Computed values

Co4 Cu1 Ti1 (F-43m) / r2SCAN / incompressibility 177 GPa